formula & space group & case & functional & remark & result \\
\hline
Ta-terminated rock-salt TaN(111) / Al-terminated θ-CuAl2(110) junction & - & sequence from the lowest layer up, 7:3 near-coincidence of surface cells, strains within 1.6%, 17° rotation between one crystal's close-packed rows and the next's & PBEsol & the same calculation in r2SCAN missed its lab check; an idealized interface; a lower structure may exist & CuAl$_2$-on-TaN work of adhesion 3.68 J/m^2 \\
one Ru atom on a freestanding ML h-BN membrane with a single B-site vacancy (V_B) & - & - & r2SCAN+rVV10 & this method missed its lab check & binding strength at the deepest site, measured from the isolated atom (positive if bound) 8.83 eV; penetration transition-state energy vs. free atom -6.80 eV; energy at the most stable site relative to bulk Ru -2.16 eV; formation energy of the pass-through transition state, referenced to bulk Ru -0.13 eV; ΔE at the most stable site, relative to an adatom on the defect-free sheet -7.94 eV; transition-state energy of through-layer migration, adatom on the pristine layer as reference -5.91 eV \\
wurtzite Al0.75Sc0.25N with La on 8.33% of the cation sites & - & (0001) film at -1% biaxial strain, one quasi-random Al32Sc12La4N48 cell & r2SCAN+rVV10 & - & average AIM (Bader) charge of Al 2.49 e; average AIM (Bader) charge of La 1.79 e; average AIM (Bader) charge of Sc 1.88 e; average AIM (Bader) charge of N -2.28 e \\
gas-phase ligand-exchange reaction InCl$_3$ + AlI$_3$ → InCl$_2$I + AlClI$_2$ & - & - & ωB97X-D3(BJ) & - & length of the newly formed In–I bond in the first product 2.58 Å; MBO of the newly formed In–I bond in product 1 1.14; In Hirshfeld charge (first product) 0.58 e \\
a-Al$_2$O$_3$ with a surface OH coverage of 7.2 per nm² & - & reaction MoF6 → MoF5* + F* at a full inhibitor layer of butylphosphonic acid (bound by BuPO3H2 + OH* → PC4H10O3* + H2O; 5.4 per nm²), less one molecule per cell,, 10 Pa gas pressure, 1.11 nm² cell & transition-state theory on rev-vdW-DF2//r2SCAN+rVV10 & not checked against measurements; a higher saddle may lie on the way; an unconfirmed saddle; one patch of a glass that a learned potential made; the product can fall back, so it assumes a further step that takes 1 s; the reference layer relaxed to a lower form; the slab has a lower form; with estimated vibrations & log10 of net reaction events per site per second at 250 °C, disregarding competing reactions -7.9; log10 of net reaction events per site per second at 400 °C, disregarding competing reactions -7.3; log10 of net reaction events per site per second at 550 °C, disregarding competing reactions -8.2 \\
amorphous mixed oxide of indium, gallium and zinc in the atomic proportions 2:3:1 & - & O atom (bonded to 2 In and 1 Ga; 3.88 Å from the defect) at interstitial H (charge -1; as a hydroxyl; nearest metals Ga at 2.3 Å, Ga at 2.4 Å, Ga at 2.5 Å, In at 2.5 Å and In at 2.8 Å) & r2SCAN & such values missed their lab check; a learned potential made the glass; it may ionize in a larger cell; metals trap two of the electrons, and in HSE06 such forms are almost never as stable as charge +1 & ¹⁷O NMR quadrupolar coupling parameter C_Q 4.97 MHz; EFG asymmetry parameter η 0.63 \\
amorphous Si$_3$N$_4$ surface with 4.3 NH$_2$ nm⁻² and 4.3 NH nm⁻² & - & reaction N-H* + Si2H6 → N-SiH3* + SiH4, 10 Pa gas pressure, 1.16 nm² cell & transition-state theory on optB88-vdW//r2SCAN+rVV10 & not checked against measurements; its edge-sharing tetrahedra may be unusually reactive; one patch of a glass that a learned potential made; the slab has a lower form; with estimated vibrations & log10 k$_{des}$ (k$_{des}$ in s⁻¹) for the gaseous product at 250 °C 12.4 \\
zinc-blende GeSi & F-43m & La on Si's site & DD-RSH-CAM & - & shortest La–Ge separation, defect charge +1 2.80 Å; off-center displacement of La (charge state +1) 1.20 Å; shortest La–Ge separation, defect charge 0 2.81 Å; off-center displacement of La (charge state 0) 1.21 Å; shortest La–Ge separation, defect charge -1 2.82 Å; off-center displacement of La (charge state -1) 1.20 Å \\